Simulation summary

InGaZnO₄ with an amorphous structure, Ga atom (bonded to 4 O at 1.81 to 1.85 Å), quenched structure 7, no defects; LAK on r²SCAN geometries (remark: such values missed their lab check; a learned potential made the glass); gallium-71 quadrupolar coupling C_Q: -15.7 MHz